Calculated properties

β-Si3N4 (0001) with surface densities of 6.0 nm⁻² for NH2 and 6.0 nm⁻² for NH, W atom (in a molecule with no bond to the surface; bonded to 4 N) of intact adsorbed W(NtBu)2(NMe2)2, coverage 0.67 per nm²
functional: r2SCAN+rVV10
shortest bond length W-N: 1.77 Å
longest bond length W-N: 1.96 Å
height above the adsorbate-free surface's top heavy atom: 4.2 Å